Simulation summary

the reaction Ru(EtCp)2* → Ru(EtCp)* + (EtCp)* on Ru(10-15) precovered with 11.8 H per nm², 1.69 nm² cell by rev-vdW-DF2 → Ru–C distance in the transition state, breaking bond 3.18 Å, rigid-slab imaginary frequency at the first-order saddle point, given as a positive number 26 cm^-1, q_Bader(ads) at the TS -0.29 e, ΔE_ZPE‡ for the forward reaction -0.02 eV